Computed values

monoclinic zirconium oxide, Cl–Nb defect pair (Cl_O–Nb_Zr), charge +1, spin 1/2, on the O site with 3 Zr at a mean 2.09 Å, about C1 symmetry, nucleus: Cl with 1 Nb at 2.37 Å, 2 Zr at 2.45 to 2.62 Å and 3 O at 2.63 to 2.70 Å, part of the defect, 2.37 Å from the atom with the most spin by r2SCAN on HSE06 geometries (remark: the isotropic part lacks core polarization; in a test radical the isotropic part was over 25% off the all-electron value) → Fermi contact term for ³⁵Cl -3.12 MHz, axial part b of the chlorine-35 hyperfine interaction (where A∥ = a + 2b) 1.50 MHz
elemental silicon-I, Cl interstitial defect, charge 0, spin 1/2, about C2 symmetry, nucleus: Cl with 2 Si at 2.17 Å, part of the defect, 2.17 Å from the atom with the most spin by PBEsol on HSE06 geometries (remark: the cell is far too small for this state; sensitive to the k-mesh; the isotropic part lacks core polarization; in a test radical the isotropic part was over 25% off the all-electron value) → Fermi contact term for ³⁵Cl 28.1 MHz, axial part b of the chlorine-35 hyperfine interaction (where A∥ = a + 2b) -0.50 MHz
4H-carborundum, complex formed by Cl replacing C and vanadium replacing Si, 4H polytype, charge +1, spin 3/2, on the quasi-cubic site of C and the quasi-cubic site of Si, about Cs symmetry, nucleus: Cl with 3 Si at 2.24 to 2.55 Å and 1 V at 2.35 Å, part of the defect, 2.35 Å from the atom with the most spin by HSE06 (remark: the isotropic part lacks core polarization; in a test radical the isotropic part was over 25% off the all-electron value) → Fermi contact term for ³⁵Cl 25.3 MHz, axial part b of the chlorine-35 hyperfine interaction (where A∥ = a + 2b) 0.66 MHz